Computed values

r2SCAN run on YMg2Au (F-43m) finished: colour CIELAB (L*) = 68, colour CIELAB (a*) = 11, colour CIELAB (b*) = -9, colour CIELAB (C*) = 14
r2SCAN run on Er4Rh7Sb6 (Im-3m) finished: colour CIELAB (L*) = 77, colour CIELAB (a*) = -1, colour CIELAB (b*) = 8, colour CIELAB (C*) = 8
r2SCAN run on Ag3CaY (Cmcm) finished: colour CIELAB (L*) = 86, colour CIELAB (a*) = -1, colour CIELAB (b*) = 10, colour CIELAB (C*) = 10
r2SCAN+rVV10 run on LaSbY (I4/mmm) finished: colour CIELAB (L*) = 65, colour CIELAB (a*) = 2, colour CIELAB (b*) = -6, colour CIELAB (C*) = 6
r2SCAN run on NbO3Ra (Pm-3m) finished: colour CIELAB (L*) = 43, colour CIELAB (a*) = 70, colour CIELAB (b*) = 30, colour CIELAB (C*) = 76
r2SCAN run on Mo2NbW (P4/mmm) finished: colour CIELAB (L*) = 80, colour CIELAB (a*) = 2, colour CIELAB (b*) = -1, colour CIELAB (C*) = 2
r2SCAN run on Au2Ca7Pd2 (Imm2) finished: colour CIELAB (L*) = 85, colour CIELAB (a*) = -2, colour CIELAB (b*) = 16, colour CIELAB (C*) = 16
r2SCAN run on Sb2SiTiZr4 (I4/mcm) finished: colour CIELAB (L*) = 72, colour CIELAB (a*) = 2, colour CIELAB (b*) = 5, colour CIELAB (C*) = 5
r2SCAN run on Al3NiY2 (P63/mmc) finished: colour CIELAB (L*) = 78, colour CIELAB (a*) = 1, colour CIELAB (b*) = 0.00, colour CIELAB (C*) = 1
r2SCAN+rVV10 run on HSe2Te (C2/m) finished: colour CIELAB (L*) = 85, colour CIELAB (a*) = -1, colour CIELAB (b*) = 1, colour CIELAB (C*) = 1
r2SCAN run on AgMg3Pd12 (P4/mmm) finished: colour CIELAB (L*) = 82, colour CIELAB (a*) = 3, colour CIELAB (b*) = -1, colour CIELAB (C*) = 3
r2SCAN run on BaCuIrRh (R3m) finished: colour CIELAB (L*) = 76, colour CIELAB (a*) = -1, colour CIELAB (b*) = 0.00, colour CIELAB (C*) = 1
r2SCAN run on Ag2Ca3Pd (P4/mmm) finished: colour CIELAB (L*) = 87, colour CIELAB (a*) = -1, colour CIELAB (b*) = 13, colour CIELAB (C*) = 13
r2SCAN run on MnSiYb (Pnma) finished: colour CIELAB (L*) = 74, colour CIELAB (a*) = 5, colour CIELAB (b*) = -2, colour CIELAB (C*) = 5
r2SCAN+rVV10 run on AuBaSe3 (P21/m) finished: colour CIELAB (L*) = 59, colour CIELAB (a*) = 10, colour CIELAB (b*) = 5, colour CIELAB (C*) = 11
r2SCAN run on Ti3Mn2Pt (P4/mmm) finished: colour CIELAB (L*) = 81, colour CIELAB (a*) = 0.00, colour CIELAB (b*) = -1, colour CIELAB (C*) = 1
r2SCAN run on GeLa2Pd (Amm2) finished: colour CIELAB (L*) = 74, colour CIELAB (a*) = 1, colour CIELAB (b*) = 5, colour CIELAB (C*) = 5
r2SCAN+rVV10 run on Rb2Hg2Bi (Immm) finished: colour CIELAB (L*) = 75, colour CIELAB (a*) = -3, colour CIELAB (b*) = 8, colour CIELAB (C*) = 9
r2SCAN run on As4La2Pt3Rh (P-4m2) finished: colour CIELAB (L*) = 74, colour CIELAB (a*) = 1, colour CIELAB (b*) = 2, colour CIELAB (C*) = 2
r2SCAN run on IrCu5Zn6 (Cmmm) finished: colour CIELAB (L*) = 83, colour CIELAB (a*) = 3, colour CIELAB (b*) = 11, colour CIELAB (C*) = 11
r2SCAN run on Ga2Mn6N (P4/mmm) finished: colour CIELAB (L*) = 73, colour CIELAB (a*) = 5, colour CIELAB (b*) = 3, colour CIELAB (C*) = 6
r2SCAN run on IrMgNiZn (F-43m) finished: colour CIELAB (L*) = 81, colour CIELAB (a*) = 2, colour CIELAB (b*) = 3, colour CIELAB (C*) = 3
r2SCAN run on CaNiGe (I41md) finished: colour CIELAB (L*) = 79, colour CIELAB (a*) = -3, colour CIELAB (b*) = 3, colour CIELAB (C*) = 4
r2SCAN run on Rh6TaW (P4/mmm) finished: colour CIELAB (L*) = 84, colour CIELAB (a*) = -1, colour CIELAB (b*) = -1, colour CIELAB (C*) = 2
r2SCAN run on Al8Ir2Pd (Immm) finished: colour CIELAB (L*) = 79, colour CIELAB (a*) = 0.00, colour CIELAB (b*) = 5, colour CIELAB (C*) = 5
r2SCAN run on Ga2Pd (Cmce) finished: colour CIELAB (L*) = 82, colour CIELAB (a*) = 5, colour CIELAB (b*) = 2, colour CIELAB (C*) = 5
r2SCAN run on BaPdRhSb2 (P4/nmm) finished: colour CIELAB (L*) = 70, colour CIELAB (a*) = 4, colour CIELAB (b*) = 17, colour CIELAB (C*) = 17
r2SCAN run on Sc4RuZnGa2 (R-3m) finished: colour CIELAB (L*) = 75, colour CIELAB (a*) = -3, colour CIELAB (b*) = 2, colour CIELAB (C*) = 3
r2SCAN+rVV10 run on CaFSbTe2 (P4/nmm) finished: colour CIELAB (L*) = 77, colour CIELAB (a*) = -3, colour CIELAB (b*) = 5, colour CIELAB (C*) = 6
r2SCAN run on La2Pt4Zn5 (Fmmm) finished: colour CIELAB (L*) = 75, colour CIELAB (a*) = 6, colour CIELAB (b*) = 1, colour CIELAB (C*) = 6
r2SCAN run on AgNSc3 (P4/mbm) finished: colour CIELAB (L*) = 72, colour CIELAB (a*) = -6, colour CIELAB (b*) = 4, colour CIELAB (C*) = 7
r2SCAN+rVV10 run on CaLa2MgO (P4/mmm) finished: colour CIELAB (L*) = 80, colour CIELAB (a*) = 0.00, colour CIELAB (b*) = 3, colour CIELAB (C*) = 3